With r²SCAN+rVV10, we obtain for an isolated Co adatom on a pseudomorphic Zn monolayer on Cu(100) (remark: not checked against measurements; the search for paths was incomplete; the adatom is metastable, as it's lower once it enters or rearranges the surface; the adatom is partly embedded, or the surface buckles under it; the added element's arrangement is assumed) a minimum activation energy for surface diffusion by hopping of 0.463 eV.